{"compound": "LuO4V", "space_group": "C2/c", "system": "vanadium-site Na, substitution level 1/4", "method": "DFT-r2SCAN", "net magnetic moment of the simulation cell (spin only) [μB]": 4, "largest on-site spin moment [μB]": 0.762}
{"compound": "Rb2NaRuF6", "space_group": "Fm-3m", "system": "neutral Cu interstitial, 30-atom cell", "method": "HISS", "net magnetic moment of the simulation cell (spin only) [μB]": 2, "largest on-site spin moment [μB]": 0.745}
{"compound": "CuGaO4Si", "space_group": "I2_12_12_1", "system": "Si-site Sb, substitution level 1/4", "method": "PBEsol+SOC", "net magnetic moment of the simulation cell (spin only) [μB]": 0.990, "largest on-site spin moment [μB]": 0.346, "maximum absolute local orbital moment [μB]": 0.037}
{"compound": "Cl2Ni3O10Se4", "space_group": "C2/m", "system": "Se-site Bi, substitution level 1/8", "method": "DFT-PBEsol", "remark": "not the ground state", "net magnetic moment of the simulation cell (spin only) [μB]": 11, "largest on-site spin moment [μB]": 1.506}
{"compound": "α-Al2O3", "space_group": "R-3c", "system": "Al-site Au, substitution level 1/16", "method": "DFT (LDA)", "net magnetic moment of the simulation cell (spin only) [μB]": 2, "largest on-site spin moment [μB]": 0.869}
{"compound": "Cd2SSe4Zn3", "space_group": "R3m", "system": "neutral Zn vacancy defect (site 1 of 3), cell size N_atoms = 30", "method": "r²SCAN+D3(BJ)", "remark": "doubtful: the moment doesn't fit the electron count, so bands are partly filled on this k-mesh", "net magnetic moment of the simulation cell (spin only) [μB]": 0.836, "largest on-site spin moment [μB]": 0.131}
{"compound": "NiAs-type BaO", "system": "Ba-site Lu, dopant: Lu, 12.5%", "method": "DFT-r2SCAN", "remark": "doubtful", "net magnetic moment of the simulation cell (spin only) [μB]": 0.357, "largest on-site spin moment [μB]": 0.017}
{"compound": "MoO4Sr", "space_group": "C2/c", "system": "Mo-site Au, substitution level 1/4", "method": "optB88-vdW", "net magnetic moment of the simulation cell (spin only) [μB]": 3, "largest on-site spin moment [μB]": 0.585}